First-principles data

formula & space group & system & functional & remark & result \\
\hline
α-Al2O3 & R-3c & Zr on Al's site next to interstitial H, charge +1, spin 1/2, about C1 symmetry, nucleus: O with 4 Al at 1.88 to 1.99 Å and 1 H at 2.15 Å, 2.15 Å from the atom with the most spin & DD-PBE0 on HSE06 geometries & this charge is never the stable one & ¹⁷O hyperfine coupling (A$_{xx}$ + A$_{yy}$ + A$_{zz}$)/3 -17.6 MHz; uniaxial hyperfine constant b of the oxygen-17 nucleus (A∥ = a + 2b) -5.88 MHz; ¹⁷O nuclear quadrupole coupling e²Qq/h 2.13 MHz; spin density integrated over the atom's Voronoi cell 0.031 electrons \\
interstitial Ga near the interface of amorphous Al2O3 on amorphous InGaZn4O7 & - & 4.7 Å into the amorphous Al2O3 from interface 1, bonded to 5 O at charge +3, bonded to 1 Al + 2 O at charge +1 & HSE06 & one site in one model; not converged with the cell's size; this method missed its lab check & effective electron correlation energy, U_eff, of the defect in charge state +2 -1.43 eV \\
the reaction SiHCl3* → SiHCl2* + Cl* on Co/Si-terminated CoSi(100) precovered with 4.3 PF3 per nm² & - & 1.17 nm² cell & harmonic transition-state theory on r2SCAN+rVV10//rev-vdW-DF2 & the same calculation in rev-vdW-DF2 missed its lab check on clean surfaces' barriers; the saddle has no imaginary mode on a rigid slab; an earlier saddle may be higher; the slab's lower magnetic state isn't used & log10(k$_{rev}$/s⁻¹) at 300 °C, per site at unit coverages -4.0; log10 of the probability of reaction per impinging gas molecule at 300 °C, provided the layer does not block it -9.9 \\
magnesium difluoride & P4$_2$/mnm, no. 136 & rutile-type, [001] shear of (010) planes, otherwise stress-free & RPBE & the same calculation in r2SCAN missed its lab check & ideal shear strength (ISS) taken as the first peak in true stress 11.2 GPa \\
a-Ga$_2$O$_3$:O_i & - & averaged over sites & HSE06 & a learned potential made the glass; not checked against measurements; a lower hop is often missed & lowest single-hop barrier (charge -2, the spare oxide ion moves on) 0.98 eV \\
O diffusion into the Si-terminated (112) surface of tetragonal WSi$_2$ & - & initial state: most stable subsurface site down to 2.15 Å, final state: most stable site 2.15–4.3 Å deep, moving atom: the most weakly adsorbed of 4 O per cell (4.8 nm⁻²), others remain adsorbed & RPBE + harmonic transition-state theory on rescaled rev-vdW-DF2 geometries and vibrations & not checked against measurements; a lower route may have been missed & log₁₀ rate constant (s⁻¹) at 200 °C -13.8; log₁₀ rate constant (s⁻¹) at 300 °C -9.1; log₁₀ rate constant (s⁻¹) at 400 °C -5.8 \\
amorphous indium gallium zinc oxide with an atomic ratio of In:Ga:Zn = 1:4:1 & - & metal atom (of those within 4 Å) whose 1s level changes most at interstitial H (charge +1) & r2SCAN ΔSCF & not checked against measurements; a learned potential made the glass; some sites include a lasting rearrangement of the glass & 1σ spread of the Ga 2p core-level binding-energy shift over 24 sites where that atom is Ga 0.23 eV; 1σ spread of the Zn 2p core-level binding-energy shift over 5 sites where that atom is Zn 0.49 eV \\
SiO$_2$ (amorphous, low density) & - & reaction Si-O + H2 → Si-H + H-O of one molecule with one Si-O bond, attack at the Si of one SiO4 unit, 1.62 Å bond taken as typical, leaving O shared by 2 Si with a bridging angle of 129° & rev-vdW-DF2 on r2SCAN+rVV10 geometries & not checked against measurements; the glass is a bond-switching model & reactant complex energy with respect to the isolated molecule and the empty glass -0.09 eV \\
clean Cu$_2$O(111) slab & - & O atom (bonded to H and C; donating 2 H bonds to O) of intact adsorbed acetylacetone (enol), θ = 0.81 nm⁻² & PBEsol ΔSCF on r2SCAN+rVV10 geometries & its lab check passed, but had no case like this; another termination may be more stable; the surface is metastable, as it has a lower form; includes a rearrangement of the slab; less sure, as electrons probably drifted into a level that the hole pulls down & BE(O 1s) relative to E$_{vac}$ of the surface prior to adsorption (single-line experimental calibration) 538.64 eV; XPS chemical shift of O 1s from the substrate component 2.64 eV \\
homogeneous gas-phase protolytic reaction between IrHF$_5$ and H$_2$ producing IrH$_2$F$_4$ and HF & - & - & transition-state theory with Eckart tunneling on ωB97M-V//ωB97X-D3(BJ) & this method missed its lab check on rates; one step's saddle wasn't found in DFT; needs a change of spin, so may be far slower; a far lower saddle may exist; a path in another spin may be far faster; strong spin-orbit coupling is left out & log10 of the high-pressure limiting rate coefficient in cm³ molecule⁻¹ s⁻¹ for the doublet channel at 100 °C -31.3; log10 of the high-pressure limiting rate coefficient in cm³ molecule⁻¹ s⁻¹ for the doublet channel at 200 °C -27.4; log10 of the high-pressure limiting rate coefficient in cm³ molecule⁻¹ s⁻¹ for the doublet channel at 300 °C -24.6; log10 of the high-pressure limiting rate coefficient in cm³ molecule⁻¹ s⁻¹ for the doublet channel at 400 °C -22.6 \\
bare θ-TaN(0001), ending in Ta & - & O atom (in C6MoO6; bonded to C, and to 2 Ta of the surface; one of 2 alike) of reacted Mo(CO)6 (split into C5MoO5 (on Ta) and CO (on Ta)), θ = 1.12 nm⁻² & PBEsol ΔSCF on r2SCAN+rVV10 geometries & its lab check passed, but had no case like this; the surface is metastable, as it has a lower form; other products may be lower & O 1s binding energy (referenced to the Fermi level, calibrated to one measured line) 531.94 eV \\
clean (111) surface of iridium & - & band of the bend of IrH bonded to 9 Ir and Si (mixed with the Si-Cl stretch of Cl bonded to Ir and Si; the lower in wavenumber of 2 such; one mode per cell) at the reacting site before the step SiH2Cl* → SiH2* + Cl* (earlier: SiH2Cl2 dissociates at its bond to Cl), in-plane cell area of 1.0 nm² & PBEsol & such values missed their lab check in r2SCAN+rVV10; one H had left the Si atom beforehand, which the equation doesn't show & harmonic normal-mode frequency 332 cm⁻¹ \\